Calculated properties

| Compound | System | Functional | Remark | Result |
|---|---|---|---|---|
| Mo dissolved interstitially in a-Si:H with 10% H | total charge +1, E_F halfway between the band edges, sample mean over cells with the metal at each cell's lowest-energy site | HSE06 on r2SCAN geometries | not checked against measurements; a learned potential made the glass; charge or spin leaves the guest in some cells; an electronic state is unsure; the glass settled further in some cells | E_sol vs. isolated Mo atom -4.62 eV |
| polar orthorhombic (space group No. 29) Hf₀.₅Zr₀.₅O₂ co-substituted with Gd (12.5% of cation sites) and Ge (6.25% of cation sites) plus compensating O-site vacancies (3.12% of O sites) | stress-free, Hf₁₃Zr₁₃Gd₄Ge₂O₆₂ SQS supercell, one configuration | HSE06 | - | direction-averaged clamped-strain static permittivity 23.3; long-axis (a) static dielectric constant, strain-clamped 20.6; constant-strain static dielectric constant, b-axis component 24.5; polar-axis (c) static dielectric constant, strain-clamped 25.0 |
| Cl occupying the oxygen site in amorphous 1:1:4 In-Ga-Zn oxide | O site with d(O–Ga) = 1.82 Å and d(O–Zn) = 1.90, 1.94 Å in the defect-free cell, ε_F at CBM, μ = ½E(Cl₂) and ½E(O₂) | DD-PBE0 | a learned potential made the glass; not checked against measurements; one site in one model | defect formation energy, q = +1 2.04 eV; defect formation energy, q = -1 1.99 eV |
| a-InGaZnO₄ (low density, 4.75 g/cc) | O atom (of those within 4 Å) whose 1s level changes most at interstitial H (charge -1) | r2SCAN | such values missed their lab check; a learned potential made the glass; some sites aren't minima in HSE06; some sites include a lasting rearrangement of the glass; most sites probably have a lower form | average absolute ¹⁷O quadrupole coupling constant C_Q for the 3 sites where O is bonded to 2 In and 2 Ga 2.82 MHz; size of the quadrupole coupling C_Q of ¹⁷O (mean over the 3 sites where it's bonded to 2 In, 1 Ga and 1 Zn) 3.10 MHz; average absolute ¹⁷O quadrupole coupling constant C_Q for the 4 sites where O is bonded to 2 In and 1 Zn 4.35 MHz; size of the quadrupole coupling C_Q of ¹⁷O (mean over the 7 sites where it's bonded to 1 In, 1 Ga and 1 Zn) 4.48 MHz |
| beta-silicon nitride | Ag_Si defect, charge -3, atom: Si with 4 N at 1.62 to 1.77 Å, 3.0 Å from the defect | PBEsol ΔSCF on r2SCAN geometries | such values missed their lab check; the frozen core may make Si's shifts 10 to 20% too large | binding-energy shift of the Si 2p photoemission peak from its position in the defect-free material -2.08 eV |
| ZrO₂:(Ga,F) in the polar Pca2₁ phase, 12.5% cation-site Ga and 6.25% anion-site F | σ = 0, Zr₂₈Ga₄O₆₀F₄ SQS (one configuration), homogeneous P reversal through P4_2/nmc | r2SCAN+rVV10 | not checked against measurements | ferroelectric switching barrier 39.0 meV per formula unit; E_reversed − E_initial (dopants fixed in place) 38.5 meV per formula unit; spontaneous polarisation along c, taken as half the switched charge 36.0 μC/cm2 |
| freestanding (011)-oriented monoclinic HfO₂ (P21/c) thin film with a thickness of 8 cation layers | O → 2 F substitution, 1 per 37 Å² on each side | r2SCAN+rVV10 | not checked against measurements | effective CN in cation plane 1, numbered from the surface inward and averaged over both faces 5.75; effective CN in cation plane 2, numbered from the surface inward and averaged over both faces 6.7; effective CN in cation plane 3, numbered from the surface inward and averaged over both faces 6.8; effective CN in cation plane 4, numbered from the surface inward and averaged over both faces 6.7 |
| bare W(110) | Mo(CO)6 adsorbed on a full inhibitor layer of iodoethane (bound by EtI → C2H4* + I* + ½ H2; 2.7 per nm²), less one molecule per cell,, 1.48 nm² cell | rev-vdW-DF2//r2SCAN+rVV10 | not checked against measurements; the reference layer relaxed to a lower form | molecular adsorption energy, E(surface + molecule) − E(surface) − E(molecule) -0.49 eV |
| ClF₃ on Si(100)-(2×1) where every dimer carries one NH₂ on one atom and one H on the other, the NH₂ always on the same side of the row | adsorbed as the whole molecule, 0.85 per square nanometre | RPBE-D3//r2SCAN+rVV10 | not checked against measurements; at best metastable, as a reacted form is lower in r2SCAN+rVV10 | adsorbate binding energy E_b (more negative = stronger binding) -1.18 eV |
| Be-substituted wurtzite ZnO (8.33% cation-site substitution) | (0001) growth plane, -3% biaxial strain, one quasi-random Zn₄₄Be₄O₄₈ simulation cell, free of domain walls | r2SCAN | the same calculation in r2SCAN+rVV10 missed its lab check | d33,f along the film normal 2.99 pm/V |
| aqueous equilibrium [Sc(H2O)7]³⁺ + Cl⁻ ⇌ [ScCl(H2O)7]²⁺ | - | ωB97M-V/SMD//B3LYP-D4 with no outer waters | this method missed its lab check; the method's mean absolute error on like measurements is 8.1 log units | log10 K_assoc at T = 25 °C 6.4; standard-state reaction Gibbs free energy (25 °C) -36.6 kJ/mol |
| non-crystalline In–Ga–Zn oxide with [In]:[Ga]:[Zn] = 1:3:6 | Ga atom (bonded to 4 O; 3.69 Å from the defect) at an O vacancy holding one H (charge +1; as H on metal; the missing O was bonded to 1 Ga and 2 Zn; nearest metals Ga at 1.8 Å, Zn at 1.9 Å, Zn at 2.3 Å, Zn at 2.6 Å and Ga at 3.3 Å) | HSE06 on r2SCAN geometries | such values missed their lab check; a learned potential made the glass | ⁷¹Ga quadrupolar coupling constant C_Q -7.7 MHz |